HSE06+rVV10 on r2SCAN+rVV10 geometries predicts that one Re atom on free-standing monolayer h-BN with a single B vacancy (remark: the same calculation in r2SCAN+rVV10 missed its lab check) has an energy relative to an adatom on the pristine sheet (at its deepest site) of -8.88 eV and an energy relative to an adatom on the pristine sheet (at the transition state for passing through) of -7.74 eV. rev-vdW-DF2 on r2SCAN+rVV10 geometries predicts that individual Re atom on a free-standing 1H-WSe2 membrane with a single-atom W vacancy (remark: the same calculation in r2SCAN+rVV10 missed its lab check) has an energy relative to an adatom on the pristine sheet (at its deepest site) of -10.80 eV. RPBE on r2SCAN+rVV10 geometries predicts that single Re atom on freestanding 1H-phase MoS2 monolayer with both S atoms removed from each of two neighbouring columns (remark: the same calculation in r2SCAN+rVV10 missed its lab check) has an energy relative to an adatom on the pristine sheet (at its deepest site) of -3.91 eV and an energy relative to an adatom on the pristine sheet (at the transition state for passing through) of -1.78 eV. rev-vdW-DF2 on r2SCAN+rVV10 geometries predicts that one Re atom on free-standing graphene with a single C vacancy whose 3 rim atoms are replaced by N (remark: the same calculation in r2SCAN+rVV10 missed its lab check; a lower state that displaces an atom of the sheet isn't counted) has an energy relative to an adatom on the pristine sheet (at its deepest site) of -4.62 eV. HSE06+rVV10 on r2SCAN+rVV10 geometries predicts that one Re atom on free-standing monolayer 1H-WS2 with one W vacancy (remark: the same calculation in r2SCAN+rVV10 missed its lab check) has an energy relative to an adatom on the pristine sheet (at its deepest site) of -12.39 eV.